DFT results

| Formula | Symmetry | Case | Functional | Remark | Formation enthalpy [eV] |
|---|---|---|---|---|---|
| NbNi2 | I4/mmm | neutral niobium vacancy defect (Vac_Nb), 27-atom cell, Ni-rich | mBEEF | doubtful: it includes the strain energy of another functional's geometry | 2.92 |
| BaSrPt8B2 | P6/mmm | neutral platinum vacancy defect (Vac_Pt) (13-fold site), 36-atom cell, from the pure elements | SevenNet-0 (machine-learned potential) | - | 1.37 |
| double perovskite Sm2MnNiO6 | - | neutral nickel on the manganese site (Ni_Mn), 40-atom cell, from the pure elements | PBEsol | - | 2.90 |
| Zr2PdNiCu2Ga2 | P-4m2 | neutral nickel vacancy defect (Vac_Ni), 32-atom cell, from the pure elements | r2SCAN | - | 1.00 |
| Y3Si2 | P4/mbm | neutral helium interstitial (He_i), 30-atom cell, Y-rich | HSE06 | doubtful: it includes the strain energy of another functional's geometry | 1.90 |
| SrCaMgPAs | Cmc21 | neutral arsenic vacancy defect (Vac_As), 60-atom cell, from the pure elements | LDA | doubtful: it includes the strain energy of another functional's geometry | 3.93 |
| Ca2Cu3ZnGe4 | P-4m2 | neutral Ge-on-Cu antisite (5-fold site), 30-atom cell, from the pure elements | PBEsol | - | 0.47 |
| NbTi3O8 | C2/m | neutral native oxygen interstitial (O_i), 36-atom cell, from the pure elements | PBEsol | - | -1.16 |